Computed values

H$_{2}$S/a-SiO$_{2}$ (2.1 OSiMe3 nm⁻², 2.1 OH nm⁻²) (coverage 0.69 per nm², intact) was studied in r²SCAN+rVV10 (remark: not checked against measurements; one small patch, and a learned potential made the glass; the surface is metastable, as it has a lower form), where its adsorption energy (negative if bound) equals -0.34 eV.